First-principles data

With rev-vdW-DF2//r²SCAN+rVV10, we obtain for the reaction Ru(dmbd)(CO)3 → Ru(dmbd)(CO)2* + CO* (Ru(dmbd)(CO)3 = tricarbonyl(2,3-dimethylbutadiene)ruthenium) at a full inhibitor layer of acetic acid (bound by AcOH → C2H3O2* + ½ H2; 7.6 per nm²), less one molecule per cell, on bare Ru(0001) (1.57 nm² cell) (remark: not checked against measurements; a spectator ligand has slipped on or left its metal; the inhibitors move aside, over an unknown barrier) a reaction energy from the separated reactants to the adsorbed products of 1.34 eV.
Calculations on the decomposition of surface-bound CHC(CH)N to surface-bound CHCCH and nitrogen adatom on Mo(111) with RPBE//rev-vdW-DF2 (remark: not checked against measurements) yield a ΔE_rxn (species adsorbed separately) of -0.65 eV.